Computed values

In3Ga2P4As (space group Cm), neutral As-on-P antisite (site 3 of 4), 30-atom cell, from the pure elements by DFT-PBEsol (remark: doubtful) => formation enthalpy 0.17 eV